DFT results

Within r²SCAN, Fe3As2 (P-3m1) (on the lattice of Ru3As2) is found to have a DOS within ~0.2 eV of E<sub>F</sub> of 0.816 states/eV per atom, a spin polarization ratio near the Fermi energy of -40.96 % and a largest local spin magnetic moment μ<sub>spin</sub> of 3.158 μB.
LaGaZn (C2/m, No. 12) was studied in r²SCAN, where its DOS within ~0.2 eV of E<sub>F</sub> equals 0.404 states/eV per atom, its polarization-averaged intraband plasma energy equals 2.308 eV and its ρ<sub>0λ</sub> averaged over transport directions equals 36.82 10⁻¹⁶ Ω m².
Within r²SCAN+SOC, Au<sub>3</sub>Cu<sub>5</sub> (Cmmm, No. 65) (at a pressure of 12 GPa) is found to have a DOS within ~0.2 eV of E<sub>F</sub> of 0.267 states/eV per atom.
Within optB88-vdW, ZrTi<sub>2</sub>TaN<sub>4</sub> (P2/m, No. 10) is found to have a DOS within ~0.2 eV of E<sub>F</sub> of 0.434 states/eV per atom.
InAg<sub>4</sub>Sn (C2/m, No. 12) (lattice parameters set to AuAg<sub>4</sub>Sn values) was studied in WC, where its DOS within ~0.2 eV of E<sub>F</sub> equals 0.293 states/eV per atom.
Within HSE, Mo<sub>3</sub>RhAl<sub>4</sub> (Cmmm, No. 65) (lattice parameters set to Ru<sub>3</sub>RhAl<sub>4</sub> values) is found to have a DOS within ~0.2 eV of E<sub>F</sub> of 0.432 states/eV per atom.
Within OFR2, Ti<sub>2</sub>NbSi<sub>2</sub> (P4/mbm, No. 127) (under uniaxial strain of -1.5% in the [110] direction) is found to have a DOS within ~0.2 eV of E<sub>F</sub> of 0.469 states/eV per atom, an elastic strain energy of 3.223 meV per atom and a uniaxial stress σ (positive in tension) of -4.303 GPa.
MgAu<sub>2</sub>Sn (P4/mmm, No. 123) was studied in rev-vdW-DF2, where its DOS within ~0.2 eV of E<sub>F</sub> equals 0.334 states/eV per atom.
BaRuAsO<sub>6</sub> (P312, No. 149) was studied in LDA (VWN) (remark: not the ground state), where its DOS within ~0.2 eV of E<sub>F</sub> equals 0.487 states/eV per atom, its spin polarization ratio near the Fermi energy equals 41.43 % and its largest local spin magnetic moment μ<sub>spin</sub> equals 1.337 μB.
Within HSE, BaAuInGe<sub>2</sub> (I-4m2, No. 119) is found to have a DOS within ~0.2 eV of E<sub>F</sub> of 0.210 states/eV per atom.
In2Al2N3As (Pm) (-3% biaxial strain in the (001) plane) was studied in AM05, where its DOS within ~0.2 eV of E<sub>F</sub> equals 0.137 states/eV per atom.
Sb<sub>3</sub>GaPAs<sub>3</sub> (R3m, No. 160) (lattice parameters set to In<sub>3</sub>GaPAs<sub>3</sub> values) was studied in GGA-PBEsol, where its DOS within ~0.2 eV of E<sub>F</sub> equals 0.405 states/eV per atom.